First-principles data

amorphous InGaZnO4, O atom (bonded to 3 In and 1 Ga; 3.48 Å from the defect) at an O vacancy holding one H (charge -1; as H on metal; the missing O was bonded to 1 In, 1 Ga and 2 Zn; nearest metals Zn at 1.9 Å, Zn at 2.1 Å, In at 2.7 Å, Ga at 2.7 Å and Zn at 3.1 Å) by HSE06 on r²SCAN geometries (remark: such values missed their lab check; a learned potential made the glass; metals trap two of the electrons, and in HSE06 such forms are almost never as stable as charge +1) → electric quadrupole coupling constant C_Q of the O-17 nucleus 2.43 MHz
Ga2O3 in the amorphous state, O atom (bonded to 4 Ga; 3.54 Å from the defect) at interstitial H (charge +1; as a hydroxyl; nearest metals Ga at 2.4 Å, Ga at 2.6 Å, Ga at 2.6 Å, Ga at 3.1 Å and Ga at 3.4 Å) by LAK on r²SCAN geometries (remark: such values missed their lab check; a learned potential made the glass; includes a lasting rearrangement of the glass) → electric quadrupole coupling constant C_Q of the O-17 nucleus -1.62 MHz